## clean Si-Co-Si trilayer-terminated CoSi<sub>2</sub>(111), surface Si atom (bonded to 3 Co and 2 Si, and to Cl and W of the adsorbate; level with the adsorbate-free surface's top heavy atom; one of 2 alike) beside intact adsorbed WCl5, coverage 0.91 per nm²
r2SCAN+rVV10 results
remark: may be in another magnetic state; at best metastable, as a reacted form is lower
shortest bond length Si-Co: 2.24 Å
longest bond length Si-Co: 2.29 Å
shortest bond length Si-Si: 2.58 Å
longest bond length Si-Si: 2.59 Å
bond length Si-Cl (to the adsorbate): 2.27 Å
bond length Si-W (to the adsorbate): 2.87 Å